formula & space group & case & theory & remark & result \\
\hline
α-cristobalite SiO2(101) with 2.4 OSiMe3 and 2.4 OH per nm² & - & band of the antisymmetric C-H stretch of CH3 bonded to Si (5 modes per cell) at the reacting site after the step O-H* + HfCl4 → O-HfCl3* + HCl, 1.6 nm² cell & GGA-PBEsol & one of several forms of this termination; the product may have lower forms & ⟨d⟩ of the stretching bonds 1.102 Å \\
6-layer stack of WSe₂ in AbA BcB CaC AbA BcB AbA stacking & - & bottom-up stacking notation, uppercase anions & r2SCAN+rVV10 & not checked against measurements & layer 5 contribution to the CBM (layers counted from the bottom) 3 %; layer 6 contribution to the CBM (layers counted from the bottom) 1 % \\
wurtzite GaN & P63mc & Rh on Ga's site, charge -1, spin 3/2, about C3v symmetry, nucleus: Ga with 4 N at 1.90 to 1.97 Å, 3.19 Å from the atom with the most spin, mean of 3 alike & PBEsol on HSE06 geometries & the isotropic part lacks core polarization & gallium-69 contact hyperfine constant 7.19 MHz; Ga-69 dipolar hyperfine constant A_dip (A∥ = A_iso + 2A_dip) -0.84 MHz \\
SiCl₂F₂ adsorbed on Ti₅Si₃(0001) exposing both Si and Ti atoms & - & - & r2SCAN+rVV10//rev-vdW-DF2 & the same calculation in rev-vdW-DF2 missed its lab check on binding energies; run without spin, with rev-vdW-DF2's change with spin added; the program warned about an electronic state & harmonic Gibbs free energy of adsorption at 10 Pa and 200 °C -0.96 eV; harmonic Gibbs free energy of adsorption at 10 Pa and 300 °C -0.70 eV; harmonic Gibbs free energy of adsorption at 10 Pa and 400 °C -0.45 eV \\
parallel bilayer of MgBr2 on GaSe in AbbA AbC stacking & - & stacking listed bottom to top, anions in uppercase, layers strained to a common in-plane lattice constant & HSE06-D3(BJ) on r2SCAN+rVV10 geometries & not checked against measurements & change in electrostatic potential from the bottom vacuum to the top vacuum 31.5 mV \\
Hf on Si's site near the interface of monoclinic HfO2(001) on amorphous SiO2 & - & layer: amorphous SiO₂, distance from interface 2: 1.6 Å, bonded atoms: 4 O & r²SCAN & one site in one model; includes a wider rearrangement of the stack; not converged with the cell's size; the same calculation in HSE06 missed its lab check & effective correlation energy U_eff at charge state -1 0.10 eV \\
clean monoclinic HfO₂(-111) slab & - & surface O atom (bonded to H and 2 Hf; 0.1 Å above the adsorbate-free surface's top heavy atom) beside reacted EtCOOH (split into C3H5O2 (on Hf) and H (on O)), adsorbed at a surface density of 0.76 × 10¹⁴ per cm² & r2SCAN ΔSCF on r2SCAN+rVV10 geometries & its lab check passed, but had no case like this; other products may be lower & EB(O 1s) (adsorbate-free surface E_vac = 0, calibrated to one experimental line) 537.24 eV; O 1s chemical shift referenced to the substrate's own O 1s line 1.75 eV; initial-state O 1s chemical shift referenced to the substrate signal 0.53 eV; O 1s final-state shift vs. the substrate line 1.22 eV \\
activated complex of the gas-phase ligand exchange PtF₆ + SiH₃N(CH₃)₂ → Pt(N(CH₃)₂)F₅ + SiH₃F & - & triplet-state reaction, step 2 out of 2 & ωB97X-D3(BJ) & - & Si–F distance (bond formed in the reaction) 1.68 Å; Mayer bond order for the silicon–fluorine bond established in the course of the reaction 0.79 \\
Rh(CH₂CHCH₂)(CO)* → Rh(CH₂CHCH₂)* + CO* over RhSi(011) in the MnP structure type (b < a < c), Si-terminated, carrying 15.2 Si/nm² & - & slab cell with a surface area of 1.58 nm² & RPBE//rev-vdW-DF2 & this method puts whole depositions too far uphill; the surface itself rearranges & reaction energy relative to isolated adsorbed species, without coadsorbate interactions 0.30 eV \\
HCOOH* dissociation to COOH* and H* on the Rh(211) surface at a Cp precoverage of 1.7 nm⁻² & - & slab cell with a surface area of 1.78 nm² & optB88-vdW//rev-vdW-DF2 & the same calculation in rev-vdW-DF2 missed its lab check on clean surfaces' barriers; the barrier may be too high, as the path starts above the reactants' lowest state; the layer rearranges into a higher form than its reference, and a lower one may exist; the search may have missed a lower arrangement of the layer; any barrier to entering the layer is left out; the saddle is mainly another motion than the bond's breaking & apparent activation energy relative to the gas-phase reactant -0.52 eV \\
diamond (carbon) & - & Ba_C, defects of charge -2 at 1 × 10²⁰ cm⁻³, no scattering by free electrons or holes & r2SCAN + T-matrix and Boltzmann transport & this method missed its lab check on dopants that give free carriers & average phonon-defect scattering rate at 4 THz 97 ns⁻¹; average phonon-defect scattering rate at 6 THz 130 ns⁻¹; average phonon-defect scattering rate at 8 THz 53 ns⁻¹; average phonon-defect scattering rate at 12 THz 69 ns⁻¹; average phonon-defect scattering rate at 16 THz 140 ns⁻¹; average phonon-defect scattering rate at 24 THz 190 ns⁻¹ \\
amorphous In-Zn oxide (In:Zn = 1:2) & - & Zn atom (bonded to 4 O at 1.94 to 2.05 Å) (the lower in coupling of 2 such), defect-free, quenched sample 5 & r2SCAN with semicore states & such values missed their lab check; a learned potential made the glass & C_Q (e²qQ/h) of ⁶⁷Zn -21.6 MHz \\
amorphous InZnO_x (In/Zn = 5/1) & - & Zn atom (bonded to 4 O; 3.41 Å from the defect) at an O vacancy holding one H (charge +1; as H on metal; the missing O was bonded to 4 In; nearest metals In at 2.0 Å, In at 2.4 Å, In at 2.4 Å, In at 2.9 Å and In at 3.4 Å) & LAK on r2SCAN geometries & such values missed their lab check; a learned potential made the glass & C_Q (e²qQ/h) of ⁶⁷Zn 15.4 MHz \\
complexation reaction [ReO₃(OH)(H₂O)] + H₃PO₄ → [ReO₃(H₂PO₄)(H₂O)₂] in water & - & ligand, in any protonation state: phosphate & PBE0-D3(BJ)/SMD//B3LYP-D4 with no outer waters & not checked against measurements, and ωB97M-V/SMD's mean absolute error on binding constants is 9.3 log units & decimal logarithm of the equilibrium constant K at 25 °C -1.0 \\
the reactant complex of the gas-phase oxidative addition Ru(CH3)Cp(CO) + H2O → RuH(CH3)Cp(OH)(CO) & - & singlet & ωB97M-V//ωB97X-D3(BJ) & not checked against measurements & enthalpy at 298 K with respect to the infinitely separated reactants -64.7 kJ/mol \\
dangling bond on a Ga atom back-bonded to two Sb and one O, near the interface between Al₂O₃ and GaSb(001) terminated by Ga & - & 0.2 Å into the GaSb from interface 1, the upper cation-terminated (001) face of GaSb against Al2O3, total charge 0, reaction: Ga• + HF → Ga-F + H & r2SCAN+rVV10 & one path at one site in one model; the released atom ends up bonded, not free; an end point may not be fully relaxed; the path dips below its start; the path dips below its end; the reactants have a lower arrangement; the products have a lower arrangement; not checked against measurements & energy difference between final and initial states, E_f − Ei -0.21 eV \\